Calculated properties

According to r2SCAN+U fit to orders, MgFe5V6O24 (P-1) (transition: Curie) has a Curie-Weiss temperature from energy mapping of -89 K.